* Zn3Ca2Sr in No. 123: r2SCAN+rVV10 mean density of states in a window of roughly ±0.2 eV centred on EF 0.677 states/eV per atom
* quaternary Heusler SnCoRhMn: HSE mean density of states in a window of roughly ±0.2 eV centred on EF 0.286 states/eV per atom, electron spin polarization in an energy window around EF 12.64 %, max. atomic spin moment ms 4.029 μB